Crystal; Space group; Case; Theory; Result
Al3PAs2; C2; -; GGA-PBEsol; bulk modulus B_0 77 GPa
Ta3GeSi5(001); C2; 13.2 Å thick layer; r²SCAN; "mean NN distance 2.540 Å; film thickness t from the outermost nuclear positions 11.62 Å; closest atom–atom distance 2.441 Å"